GaIrO4 in P21/c by DFT (r2SCAN) => V_zz at the Ir nucleus 28.3 ×10²¹ V/m², EFG asymmetry (Ir) 0.69